First-principles data

## TiRh2Al in P4/mmm
PBEsol+DMFT results
largest lasting magnetic moment of any d shell in the paramagnetic regime: 0.126 μ_B
maximum equal-time d-shell moment: 1.534 μ_B
effective mass enhancement: 1.149

## TiTa2Cr intermetallic in P4/mmm
WC results
V/N: 15.8 Å^3/atom